amorphous InGaZnO_x (In/Ga/Zn molar ratio 2/1/3), O atom (bonded to 1 In, 1 Ga and 2 Zn; to 2 In, 1 Ga and 2 Zn without the defect; 3.48 Å from the defect) at interstitial H (charge -1; as H on metal; nearest metals Zn at 1.9 Å, In at 1.9 Å, Zn at 2.1 Å, Zn at 2.2 Å and In at 3.4 Å) by DFT-r2SCAN (remark: such values missed their lab check; a learned potential made the glass; usually not the lowest form at this charge; includes a lasting rearrangement of the glass; the sign means little, as η is near 1) => oxygen-17 quadrupolar coupling C_Q -1.59 MHz, electric-field-gradient (EFG) asymmetry η 0.94
metathesis reaction TiF4 + BBr3 → TiBrF3 + BBr2F in the gas phase by ωB97X-D3(BJ) => Δ‡S at 298 K and 1 bar (singlet PES, referenced to separated reactants) -143.8 J/(mol K), ΔZPE‡ (singlet, relative to separated reactants) 0.6 kJ mol⁻¹
(V_N + F) near the interface of GaN(0001) with overlying Al2SiO5, d = 1.5 Å into GaN, interface 1: Ga-polar GaN(0001)/Al2SiO5 by HISS (remark: one site in one model; the defect moves or rebonds away from this site; includes a wider rearrangement of the stack; not checked against measurements) => E_b(F) at constant q = +2 (vs. free F atom, E_b > 0 means bound) 4.33 eV, binding energy of F in the p-type limit (E_F at the GaN VBM, free-atom reference, positive if bound) 1.20 eV, F binding energy E_b (free-atom reference, positive if bound, E_F at GaN midgap) 3.23 eV
α-germanium, vacancy adjacent to a vacancy (V_{Ge}–V_{Ge}), lowest-energy structure taken separately for each charge by DD-r²SCAN (remark: the spin is unsure) => lowest principal value of the force dipole tensor at defect charge q = -2, Fermi level at the top of the valence band (positive when it dilates the crystal) -15.4 eV, intermediate principal value of the elastic dipole tensor (positive = expansive) for charge state -2, Fermi level at the VBM -15.4 eV, maximum principal elastic dipole, charge -2, E_F − E_VBM = 0 (positive for expansion) -8.8 eV
hexagonal tantalum nitride (No. 187), Os diffusion via vacancies, N-site species + V_N pair, chemical-potential range cut off by elemental precipitation or spontaneous vacancies, stability against other compounds not imposed by PBEsol on r²SCAN geometries (remark: the same calculation in r2SCAN missed its lab check; may not be converged with the cell's size; diffusion in real samples may be far faster) => activation energy for diffusion including vacancy formation in the tantalum-rich limit 3.68 eV, activation energy for diffusion including vacancy formation in the nitrogen-rich limit 6.35 eV
shorted parallel-plate capacitor made of (0001)-oriented WZ Al0.67Sc0.33N and (111)-oriented, titanium-terminated TiN electrodes, 8 cation planes thick, ordered alloy with zigzag chains of the rarer cation, rock-salt TiN strained to fit the film, abrupt single-domain model, with 1 N removed and 1 O added for each outermost cation at its top interface, polarized toward the top interface by r²SCAN+rVV10 (remark: the same calculation in HSE06 missed its lab check; the electrode is strained by up to 5.6%; a band edge is near the Fermi level in r2SCAN+rVV10, so carriers may spill into the film) => electron Schottky barrier height with polarization pointing away from the interface 0.46 eV, electron barrier Φ_e at the interface with positive bound polarization charge 0.05 eV, hole Schottky barrier height with polarization pointing away from the interface 2.66 eV, hole barrier height for polarization directed toward the interface 3.07 eV
oxidation of the Si–H bond in the silicon cluster model SiH(SiH3)2–H by aqueous H2O2, with 6 extra water molecules treated explicitly, 1 mol L⁻¹ etchant, oxidation via a multistep mechanism by ωB97M-V/C-PCM//B3LYP-D4 (remark: this method missed its lab check) => Δ‡G at 25 °C (greatest increase from the reactants or any preceding local minimum) 151.1 kJ mol⁻¹, log₁₀(k_TST/s⁻¹) per bond (25 °C, [etchant] = 1 M) -13.7
cubic silicon carbide (No. 216), P substituting for Si at the Si-core Lomer edge dislocation, Burgers vector 1/2⟨110⟩, line along ⟨110⟩, glide plane (001), core structure: 5/7 ring, one defect per 12.3 Å of line by HSE06 on r²SCAN geometries (remark: the same calculation in r2SCAN missed its lab check in Si; the crystal between the cell's cores is strongly sheared) => dislocation binding energy for a Fermi level 0.34 eV above the valence band maximum, positive if attractive 0.80 eV, dislocation binding energy for a Fermi level 2.18 eV above the valence band maximum, positive if attractive 0.80 eV
the aqueous cleavage of the Si-O bond of SiF3-OGa(OH)2(H2O) (a cluster model of a silicate of Ga) by H3PO4, 3 further explicit waters, etchant at 1 mol/L, associative path by LC-ωPBE-D3(BJ)/SMD//B3LYP-D4 (remark: this method missed its lab check; the metal has fewer neighbors than in many solids, so may react far more easily than its film; the metal may hold too few waters; forms with a further bridge, which can be much lower, were left out) => Δ‡G at 25 °C (greatest increase from the reactants or any preceding local minimum) 35.1 kJ mol⁻¹, log₁₀(k_TST/s⁻¹) per bond (25 °C, [etchant] = 1 M) 6.6
cubic cobalt (No. 225), bound vacancy–phosphorus pair, ferromagnetic, P with 12 Co neighbors by r²SCAN on rescaled RPBE geometries (remark: not checked against measurements; this functional tends to overestimate metals' moments) => interstitial P–vacancy binding energy without zero-point correction (positive = attractive) 4.54 eV, P–vacancy binding energy (relative to interstitial P, positive for attraction, including RPBE zero-point energy) 4.59 eV
Rh (Fm-3m), adsorbed atomic N on the (111) surface, unreconstructed, with the B step (close-packed, with a triangular microfacet), on the vicinal (332) surface with terraces 12.3 Å wide, one N per 8.0 Å of step, with N at the step, bonded to 2 Rh of the step's edge and 1 Rh of the step's foot by DFT-PBEsol => height h above the ideal (unrelaxed) step edge -0.09 Å, lateral offset from the unrelaxed step edge toward the lower terrace 1.17 Å, minimum N-Rh distance 1.87 Å
an O vacancy near the interface of orthorhombic Hf0.5Zr0.5O2(100) on amorphous Al2O3, 1.3 Å into the amorphous Al2O3 from interface 1, total charge 0, reaction: the O vacancy + H2 → 2 H on its cations by RPBE (remark: one path at one site in one model; the H2 is bound to the site; not checked against measurements) => saddle-point energy relative to the neutral site and H2 at infinite separation 2.01 eV, energy change from the isolated neutral site and gaseous H2 to the final state -0.03 eV